Simulation summary

We ran AFQMC on cohesion (with the RPA's size correction) on tetragonal Tl2CdGeTe4 (I-42m, #121) and found that its AFQMC cohesive energy is 2.74 eV/atom and its correlation fraction of the cohesive energy (E_coh^corr/E_coh) is 58 %. We ran HSE06 on Na4SrAs2 (R-3m) and found that its theoretical energy band gap is 1.13 eV.